Computed values

non-crystalline Ga₂O₃, O atom (bonded to 2 Ga; to 3 Ga without the defect; 2.88 Å from the defect) at an O vacancy holding one H (charge -1; as H on metal; the missing O was bonded to 3 Ga; nearest metals Ga at 1.6 Å, Ga at 1.9 Å, Ga at 2.4 Å, Ga at 3.2 Å and Ga at 3.5 Å) | HSE06 on r²SCAN geometries (remark: such values missed their lab check; a learned potential made the glass; metals trap two of the electrons, and in HSE06 such forms are almost never as stable as charge +1) | quadrupole coupling C_Q of ¹⁷O: 5.91 MHz
InGaZnO₄ (amorphous, low density, 5.53 g/cm³), O atom (bonded to 3 Ga and 1 Zn; 2.51 Å from the defect) at an O vacancy holding one H (charge -1; as H on metal; the missing O was bonded to 1 In, 1 Ga and 2 Zn; nearest metals Zn at 1.9 Å, Ga at 1.9 Å, In at 2.3 Å, Zn at 2.4 Å and Ga at 3.5 Å) | HSE06 on r²SCAN geometries (remark: such values missed their lab check; a learned potential made the glass; it may ionize in a larger cell; metals trap two of the electrons, and in HSE06 such forms are almost never as stable as charge +1) | quadrupole coupling C_Q of ¹⁷O: 4.93 MHz
amorphous In-Ga mixed oxide with a molar In-to-Ga ratio of 3:1, O atom (bonded to 2 In and 1 Ga; 3.12 Å from the defect) at interstitial H (charge +1; as a hydroxyl; nearest metals In at 2.8 Å, Ga at 2.9 Å, In at 2.9 Å, In at 3.1 Å and In at 3.1 Å) | HSE06 on r²SCAN geometries (remark: such values missed their lab check; a learned potential made the glass; includes a lasting rearrangement of the glass; the sign means little, as η is near 1) | quadrupole coupling C_Q of ¹⁷O: 4.97 MHz
amorphous indium gallium zinc oxide with an atomic ratio of In:Ga:Zn = 4:1:1, O atom (bonded to 3 In and 1 Zn; 3.55 Å from the defect) at interstitial H (charge -1; as a hydroxyl; nearest metals In at 2.6 Å, In at 2.6 Å, Zn at 2.7 Å, In at 2.8 Å and In at 2.8 Å) | HSE06 on r²SCAN geometries (remark: such values missed their lab check; a learned potential made the glass; metals trap two of the electrons, and in HSE06 such forms are almost never as stable as charge +1) | quadrupole coupling C_Q of ¹⁷O: -3.13 MHz